{"compound": "Ag2BeSnS4", "space_group": "I-42m", "method": "r2SCAN", "bulk elastic modulus [GPa]": 66}
{"compound": "orthorhombic MgRhAl", "space_group": "Imm2, no. 44", "method": "PBEsol", "bulk elastic modulus [GPa]": 99}